First-principles data

## cubic cadmium(II) telluride, Cd monovacancy paired with an As substitutional on Te
HSE06 results
remark: the host may rearrange around As_Te–v_Cd(-1); As_Te–v_Cd can rearrange into a lower defect
transition level above valence band (-1/-2): 0.91 eV
transition level below conduction band (-1/-2): 0.60 eV

## monoclinic Y2ZnO4 [C2/m, #12], O monovacancy, 4i site at (0.08, 0, 0.65)
HSE06 results
remark: further charges may be stable
transition level above valence band (+2/+1): 3.67 eV
transition level below conduction band (+2/+1): 0.96 eV
transition level above valence band (+1/0): 4.25 eV
transition level below conduction band (+1/0): 0.38 eV

## monoclinic Sr2Hf3O8 [C2/m, #12], N substitutional on O, 4i site at (0.1, 0, 0.41)
HSE06 results
transition level above valence band (+3/+2): 0.41 eV
transition level below conduction band (+3/+2): 5.55 eV
transition level above valence band (+2/0): 1.40 eV
transition level below conduction band (+2/0): 4.55 eV
transition level above valence band (0/-1): 2.09 eV
transition level below conduction band (0/-1): 3.86 eV

## 3R-MoSeS [R3m], F on Se's site
DD-RSH-CAM results
transition level above valence band (+1/0): 0.55 eV
transition level below conduction band (+1/0): 0.79 eV
transition level above valence band (0/-1): 1.29 eV
transition level below conduction band (0/-1): 0.05 eV